| Crystal | Space group | Functional | Result |
|---|---|---|---|
| In5IrLaPt | Imm2 | r²SCAN | abs. cross section per particle volume (small sphere in water, 400–700 nm) 15 μm²/μm³; abs. cross section per particle volume (small sphere in water, 700–1350 nm) 4.9 μm²/μm³ |
| Ca2F5O2 | Cmmm | HSE | highest O on-site moment magnitude within atom-centered spheres 0.30 μB |
| La3MgZn2 | P4/mmm | r²SCAN | optical reflectivity R at 450 nm 62 %; optical reflectivity R at 550 nm 60 %; optical reflectivity R at 633 nm 60 %; optical reflectivity R at 650 nm 60 % |
| PrCo2B2C | I4/mmm | r²SCAN | Drude plasma frequency 3.22 eV; rms electron group velocity at EF 3.66 ×10⁵ m/s; ρ0λ product 18.5 ×10⁻¹⁶ Ω m²; ωp,min 2.16 eV; ħω_p (max) 3.64 eV; product of bulk resistivity and mean free path (ρ0λ) along the optimal axis 14.2 ×10⁻¹⁶ Ω m² |